Calculated properties

| Crystal | Symmetry | Case | Functional | Remark | Result |
|---|---|---|---|---|---|
| perovskite compound BaTiO3 | - | epitaxial (110) film at +2% misfit strain, monoclinic Cm | DD-PBE0 on r2SCAN+rVV10 geometries | not checked against measurements | theoretical bandgap energy 4.10 eV |
| OH-terminated amorphous HfO2 (6.7 OH nm⁻²) | - | (cyclopentadienyl)tris(dimethylamido)hafnium adsorbed on a full inhibitor layer of butyltrihydroxysilane (bound by Si(nBu)(OH)3 + OH* → SiC4H11O3* + H2O; 4.2 per nm²), 1.19 nm² supercell | r2SCAN+rVV10 | not checked against measurements; one patch of a glass that a learned potential made; the reference layer relaxed to a lower form | molecular ΔE_ads (negative for binding) -0.79 eV |
| AlCu | C2/m, no. 12 | randomly placed Cu atoms on Al sites, concentration 12% on the aluminum sublattice, 6.0 per 100 sites overall, frozen ions, orientationally averaged | r2SCAN + Kubo-Greenwood on PBEsol geometries | not checked against measurements | electrical resistivity in the T → 0 limit 16.1 μΩ-cm; residual resistivity per unit defect concentration 2.7 μΩ cm per % of sites |
| Ru(0001)-(2×2)-O (0.25 ML, hcp sites) | - | reaction RuCp2 → C10H9Ru* + H* (by C-H scission, on the surface's metal atoms; RuCp2 = bis(cyclopentadienyl)ruthenium), 1.01 nm² supercell | RPBE//r2SCAN+rVV10 | not checked against measurements | ΔE_rxn (separated reactants → adsorbed products, surface annealed) 0.88 eV |
| As-doped Ge (Fd-3m, 3.12 at.% substitutional As, 1.4×10²¹ cm⁻³) | - | periodically doped with neutral impurities, r2SCAN cell parameters from before doping, excluding SOC, CB edge read at the L point | TASK on r2SCAN geometries | not checked against measurements | penetration of the Fermi level into the rigid conduction band of the undoped host filled with as many electrons 0.564 eV; DOS at the Fermi level in the rigid-band approximation (undoped host, same electron density) 6.5e+21 per eV per cm³ |
| P42/nmc HfO2 containing 3.12 cation% Sn and non-compensating O vacancies on 1.56% of the O sublattice | - | fully relaxed, single Hf31SnO63 SQS | HSE06 on r2SCAN+rVV10 geometries | not checked against measurements | E_HOMO − E_HOMO(polar Pca2_1 phase), anion-aligned 0.02 eV; anion-aligned conduction band edge, with the polar Pca21 phase's conduction band edge as zero 0.58 eV |
| H-passivated Si(001)-(2×1) | - | reaction SiHCl3(g) + H* → SiHCl2* + HCl(g) (exchange with a surface group; the two bonds swap partners) at a surface Ge atom next to Ge, 2.36 nm² surface cell | HSE06-D3(BJ)//r2SCAN+rVV10 | not checked against measurements | adsorption energy prior to reaction, negative for binding -0.46 eV; reaction energy after desorption of the gaseous product, relative to the separated reactants 0.22 eV; ΔE_rxn from the separated reactants to the adsorbed products, prior to desorption 0.04 eV; desorption energy of the gaseous product 0.19 eV |
| free-standing monolayer 1H-MoS2 with one Nb_Mo substitutional defect and one adsorbed Rh atom | - | at the energy maximum along the penetration reaction coordinate | r2SCAN+rVV10 | - | shortest Rh-Nb distance 2.97 Å; deformation energy of the sheet 6.49 eV |
| melt-quenched amorphous InGaZnO4 (quench rate 270 K/ps) | - | O atom (neighbours Zn at 1.96 Å (which has 4 O), Zn at 1.99 Å (5 O), In at 2.08 Å (4 O), Zn at 2.16 Å (4 O); 3.14 Å from the defect) at an O vacancy holding one H (charge +1; as H on metal; the missing O was bonded to 2 In and 1 Ga; nearest metals Ga at 1.5 Å, In at 2.2 Å, In at 2.7 Å, Ga at 3.5 Å and Ga at 3.6 Å) | LAK on r2SCAN geometries | such values missed their lab check; a learned potential made the glass | C_Q(¹⁷O) -2.97 MHz; quadrupole asymmetry parameter η 0.57 |
| OZn | P63mc, no. 186 | Al on Zn's site at the prismatic stacking fault on (11-20), shift vector 1/2[1-101], supercell charge +1 | HSE06 on r2SCAN geometries | not checked against measurements | ΔE_seg (site adjacent to the fault plane, nearest position, negative = segregation favored) 0.068 eV; segregation energy at the lowest-energy site near the fault (negative = bound) -0.113 eV |
| the gas-phase reaction Sr(allyl)2 → Sr(allyl) + allyl | - | - | PBE0-D3(BJ) | - | min. d(Sr-C) to the dissociating ligand, reactant structure 2.699 Å; largest Sr-C separation between the centre and the leaving ligand in the reactant 2.724 Å; total WMBO to the leaving ligand 0.38; Bader charge of the leaving ligand in the reactant -0.77 e; electronic dissociation energy to unrelaxed fragments 253 kJ mol⁻¹ |
| AlN | P63mc, no. 186 | ordered alloy with Si on 1 of 8 N sites, B4 parent lattice, cell formula Al8N7Si, cell symmetry P3m1, total charge 0 | r2SCAN | - | average lattice constant a (per host unit cell) 3.204 Å; average c-axis length normalized to the host unit cell 5.201 Å; ΔV per Si atom vs. the undoped host 18.8 Å3 |
| amorphous SiBCN network in which 8% of the atoms are hydrogen (simulation cell Si28B24N54C8H10) | - | one HF molecule, most stable site in a single supercell, center 2.51 Å from the nearest unperturbed host atom, shortest guest–host distance d(H–N) = 1.53 Å | PBE0-D3(BJ) on r2SCAN+rVV10 geometries | not checked against measurements; the glass is a bond-switching model; for the intact gas, which may also react with the glass | solution energy (relative to the free gas, negative if bound) -0.82 eV |
| third transition state in the aqueous cleavage of the Si-O bond of Si(OH)2(O⁻)-OSiH3 (a cluster model of SiO2 in an alkali) by water (helped by H3PO4) | - | 3 further explicit waters, etchant at 1 mol/L, associative path; at this point: H transfer | B3LYP-D4/C-PCM | - | interatomic distance r(Si-O) for the bond to the departing group 1.874 Å; imaginary frequency (absolute value) 590 cm-1 |
| AlH2Br/Mo(110) adsorption system | - | - | detailed balance with unit sticking on optB88-vdW//rev-vdW-DF2 | the same calculation in rev-vdW-DF2 missed its lab check on binding energies; some starts fell apart, so it may be short-lived | log₁₀ of the desorption rate coefficient in s⁻¹ at 200 °C -14.9; log₁₀ of the desorption rate coefficient in s⁻¹ at 300 °C -9.4; log₁₀ of the desorption rate coefficient in s⁻¹ at 400 °C -5.6 |
| SiH2Cl2/W(110) adsorption system | - | - | rev-vdW-DF2 | this method missed its lab check on binding energies; some starts fell apart, so it may be short-lived | G_ads (harmonic), 10 Pa, 200 °C -1.48 eV; G_ads (harmonic), 10 Pa, 300 °C -1.22 eV; G_ads (harmonic), 10 Pa, 400 °C -0.97 eV |
| gaseous MoO2Cl | - | name: chlorodioxomolybdenum | ωB97M-V//ωB97X-D3(BJ) | not checked against measurements | vertical ionisation energy (VIE) 9.73 eV; adiabatic ionization energy 9.43 eV; vertical EA 2.24 eV |
| W at the Σ11 (113)[1-10] symmetric tilt grain boundary in fcc Cu | - | substituting for Cu 1.2 Å from the boundary plane, one solute atom per 0.85 nm² | r2SCAN | this method missed its lab check | segregation energy relative to a substitutional site in bulk Cu (negative = favorable segregation) -0.03 eV |
| hydrogen-terminated silicon (110) with one hydrogen atom on each outermost silicon atom | - | O atom (in Cl2HMoO2; bonded to Mo, and to Si of the surface) of reacted MoO2Cl2 (turned into Cl2HMoO2 (with H from the slab, on Si)), adsorbate coverage of 0.80 per nm² | r2SCAN ΔSCF on r2SCAN+rVV10 geometries | not checked against measurements; other products may be lower | O 1s BE shift, initial-state part (reference: O bonded to Mo in gas-phase MoO2Cl2) -0.61 eV |
| cleavage of the Si–N bond of the silicon nitride cluster model Si(OH)3-NH2 by H2SO4 in aqueous solution | - | reactants plus 3 explicit H2O, preformed etchant complex conc. 1 M, associative mechanism | ωB97M-V/SMD//B3LYP-D4 | this method missed its lab check | ΔG of the reactant complex vs. separated reactants (25 °C) -13.7 kJ mol⁻¹; ΔG(INT) vs. separated reactants (adduct, 25 °C) -34.9 kJ mol⁻¹; ΔG_TS2 (Si-N breaking + 2 H transfers, T = 25 °C, relative to the free reactants) -8.0 kJ mol⁻¹; G(product complex) − G(separated reactants) at 25 °C -81.9 kJ mol⁻¹ |
| N_O in amorphous In-Ga oxide (In:Ga = 3:1) | - | parent site O, CN = 4: Ga 1.91 Å, In 2.20 Å, In 2.21 Å, In 2.33 Å, Fermi level: CBM, references: ½N2, ½O2 | r2SCAN | a learned potential made the glass; not checked against measurements, and a related check on crystals missed; one site in one model | E_f (q = +1) 5.18 eV; E_f (q = -1) 3.98 eV |
| PZr | Fm-3m, no. 225 | - | LAK | not checked against measurements | areal ballistic conductance for transport normal to the (001) plane 0.697 ×10¹⁵ S/m²; areal ballistic conductance for transport normal to the (110) plane 0.794 ×10¹⁵ S/m²; areal ballistic conductance for transport normal to the (111) plane 0.837 ×10¹⁵ S/m²; direction-averaged specific Sharvin conductance 0.789 ×10¹⁵ S/m² |
| (111) surface of CaF2 | - | reaction Ca* + 2 F* + 2 Sn(acac)2(g) → Ca vacancy + Ca(acac)2(g) + 2 SnF(acac)(g) at a top Ca atom (originally bonded to 7 F), 1.52 nm² surface cell | rev-vdW-DF2//r2SCAN+rVV10 | r2SCAN+rVV10 missed its lab check on which materials etch | overall reaction energy, normalized per atom removed 4.40 eV |
| gas-phase reaction Pb(OiPr)2 → PbH(OiPr) + Me2CO | - | - | transition-state theory on ωB97M-V//PBE0-D3(BJ) | not checked against measurements; the saddle lies below the separated products | base-10 logarithm of the high-pressure limiting rate constant (in s⁻¹) at 200 °C 2.2; base-10 logarithm of the high-pressure limiting rate constant (in s⁻¹) at 300 °C 4.2; base-10 logarithm of the high-pressure limiting rate constant (in s⁻¹) at 400 °C 5.6 |
| polar orthorhombic (Pca21) HfO2 with Ta on 3.12% of the cation sites and N on 1.56% of the anion sites | - | stress-free, one quasi-random Hf31TaO63N cell, uniform polarization reversal with the polar and spacer layers swapping roles | LDA | the same calculation in r2SCAN+rVV10 missed its lab check; another path to the same state is lower; real films switch at far lower fields | intrinsic coercive field from the maximum slope of the switching path, forward 20.9 MV/cm; intrinsic coercive field for backward switching, from the steepest slope of the energy path 20.9 MV/cm |
| CH3CO* → CH3C* + O* on Ru/Si-terminated RuSi(110) with the CsCl structure | - | - | rev-vdW-DF2 | this method missed its lab check | activation energy from the adsorbed reactant 1.13 eV |
| AlC2Ta3 MAX phase | - | - | RPBE + Boltzmann transport | the same calculation in r2SCAN missed its lab check | λ_a at 295 K, electron mean free path from (ρλ)_a/ρ_ph,a 27.6 nm; λ_c at 295 K, electron mean free path from (ρλ)_c/ρ_ph,c 24.4 nm; a-axis electron mean free path at 295 K (current-weighted average) 29.3 nm; current-weighted electron mean free path along the c axis at 295 K 26.2 nm |
| the gas-phase reaction SiH2 → SiH + H | - | - | a collision-limit estimate on ωB97M-V//PBE0-D3(BJ) | not checked against measurements | upper limit of log10 k∞ (k∞ in s⁻¹) at 200 °C -19.6; upper limit of log10 k∞ (k∞ in s⁻¹) at 300 °C -13.4; upper limit of log10 k∞ (k∞ in s⁻¹) at 400 °C -9.0 |
| isolated system of one neutral lithium atom and one neutral zirconium atom | - | lowest-lying state found, rV(r)/(Z_1Z_2) in atomic units | scalar-relativistic r2SCAN | not checked against measurements; r2SCAN's free Zr atom has a configuration that isn't the lowest in CCSD(T) | screening function φ(1.2 Å) 0.00920; screening function φ(1.3 Å) 0.00666; screening function φ(1.4 Å) 0.00490; screening function φ(1.5 Å) 0.00369; screening function φ(1.6 Å) 0.00282; screening function φ(1.8 Å) 0.00138 |
| Al(N(CH3)2)Cl on the Al/Sc-terminated Al3Sc(111) surface | - | - | RPBE//rev-vdW-DF2 | the same calculation in rev-vdW-DF2 missed its lab check | E_form (ref. Al(s), CH4(g), NH3(g), HCl(g), H2(g)) 0.43 eV |
| Lu-doped layered hexagonal Ga0.75Sc0.25N (2.08% of cation sites, layers held flat) | - | fully relaxed, single Ga35Sc12LuN48 SQS | HSE06 on r2SCAN+rVV10 geometries | not checked against measurements | energy referenced to the wurtzite polymorph 264.6 meV per formula unit |
| the gas-phase protolysis TiF4 + HN(CH3)2 → Ti(N(CH3)2)F3 + HF | - | - | ωB97X-D3(BJ) | - | activation entropy at 298 K and 1 bar relative to the separated reactants on the singlet surface -150.1 J/(mol K); change in zero-point energy on going from the free reactants to the singlet transition state -2.6 kJ mol⁻¹ |